Computed values

We ran LDA on BaAg2GeSe3S (Cm) and found that its near-Fermi-level density of states (DOS, window half-width ≈ 0.4 eV) is 0.036 states/eV per atom.
We ran HSE06 on Mo5CuAl2 (#115) and found that its near-Fermi-level density of states (DOS, window half-width ≈ 0.4 eV) is 0.431 states/eV per atom.
When Ca replacing Ru (Ca_Ru) in B2 ruthenium monosilicide (substituted fraction x = 1/16) is calculated with HSEsol, the near-Fermi-level density of states (DOS, window half-width ≈ 0.4 eV) is 0.151 states/eV per atom.
When a neutral F interstitial defect (F_i) in ordered Sn0.125Si0.875 (#11) (cell size N_atoms = 32) is calculated with LDA, the near-Fermi-level density of states (DOS, window half-width ≈ 0.4 eV) is 0.079 states/eV per atom.
We ran r²SCAN+SOC on ordered Hf0.25Ti1.75ZnN (#39) (distant pair) and found that its near-Fermi-level density of states (DOS, window half-width ≈ 0.4 eV) is 0.471 states/eV per atom.
We ran PBEsol on Mn substituting for Cr (next to 1 Cr, 1 Se and 5 Te) in Cr5Te6Se2 (C2/m) (1 in 10) and found that its near-Fermi-level density of states (DOS, window half-width ≈ 0.4 eV) is 0.445 states/eV per atom, its spin polarization ratio near the Fermi energy is 48.03 %, its net spin magnetic moment per cell is 29.05 Bohr magnetons and its largest atomic spin magnetic moment is 3.260 Bohr magnetons.
We ran HSE06 on La2Pd3AgGe4 (#115) and found that its near-Fermi-level density of states (DOS, window half-width ≈ 0.4 eV) is 0.387 states/eV per atom.
When neutral Cu on the Pt site (Cu_Pt) in Co3PtCu4 (#10) (cell size N_atoms = 32) is calculated with r²SCAN, the near-Fermi-level density of states (DOS, window half-width ≈ 0.4 eV) is 0.630 states/eV per atom, the spin polarization ratio near the Fermi energy is -55.78 %, the net spin magnetic moment per cell is 23.28 Bohr magnetons and the largest atomic spin magnetic moment is 2.011 Bohr magnetons.